crystal & space group & theory & calculated electronic band gap [eV] \\
\hline
Li$_{11}$BiO$_{8}$ & P$\bar{3}$m1, no. 164 & HSE & 3.0 \\